First-principles data

## Ti2MoN3 [Immm]
DFT-r2SCAN results
N(E) within ~0.2 eV of E_F: 0.423 states/eV per atom

## WSn3O8 [#47]
DFT-r2SCAN results
remark: doubtful
N(E) within ~0.4 eV of E_F: 0.316 states/eV per atom